Computed values

hybrid DFT (HSE06) run on tetragonal MnPd2F6 in P42/mnm, no. 136 finished: highest magnetic moment on any atom = 4.24 Bohr magnetons, magnetisation μ0M = 0.09 T, lowest energy among non-FM spin configurations, referenced to FM = -53 meV per magnetic atom
DFT (PBE) run on orthorhombic Gd2Cu7 in Cmcm, no. 63 finished: modulus of rigidity (G) = 31.4 GPa, elastic modulus = 85 GPa
DFT (r2SCAN) run on orthorhombic CeIrAl in Pnma, no. 62 finished: crystal density = 10.10 g/cm3, energy above the convex hull of competing phases = -69 meV atom⁻¹, cohesive energy = 5.83 eV atom⁻¹, electronic density of states at the Fermi level N(EF) = 0.97 per eV per atom
DFT (r2SCAN) run on Mn2Ni2GeSe in P-4m2 finished: highest magnetic moment on any atom = 3.78 Bohr magnetons, magnetisation μ0M = 1.05 T, magnitude of the spin polarisation P at the Fermi energy = 64 %, lowest energy among non-FM spin configurations, referenced to FM = 133 meV per magnetic atom